Calculated properties

Al3Sc in Pm-3m, L12 structure, in shear on (001) along [100], other stresses relaxed | r²SCAN (remark: past the first instability in r2SCAN) | lowest vibrational frequency of a small supercell strained 24.5% in shear (rigid translations removed, imaginary shown as negative) -0.92 THz | lowest vibrational frequency of a small supercell strained 28% in shear (rigid translations removed, imaginary shown as negative) -1.91 THz
wurtzite-structure ZnO with 8.33% of its cation sites occupied by Be, (0001) film at -2% biaxial strain, one quasi-random Zn44Be4O48 cell, uniform polarization reversal through the layered hexagonal structure | LDA (remark: not checked against measurements) | energy barrier to polarisation reversal, ΔE_b 342.3 meV per formula unit | energy offset of the reversed-polarization state from the starting state, without dopant migration 0.1 meV per formula unit | switched charge density along c divided by two (P_s) 99.7 μC cm⁻²
Ga interstitial in a-Al₃O₃N, charge 0, mean over cells' lowest sites | r2SCAN+rVV10 on r2SCAN geometries (remark: not checked against measurements; a learned potential made the glass; charge or spin leaves the guest in some cells) | solution energy with respect to elemental bulk Ga 2.71 eV | solution energy relative to a free gallium atom -0.32 eV
the aqueous cleavage of the Si-N bond of Si(NH2)2(OH)-NH2 (a cluster model of silicon nitride) by OH⁻ with N(CH3)4⁺, 3 further explicit waters, etchant at 1 mol/L, its parts already together, an alternative to the lowest path found, direct path with no adduct | PBE0-D3(BJ)/SMD//B3LYP-D4 (remark: this method missed its lab check; ωB97M-V's Si-N barriers are far below those from measured etch rates) | overall free-energy barrier ΔG‡ (25 °C, largest climb from the reactants or any earlier minimum) 80.5 kJ mol⁻¹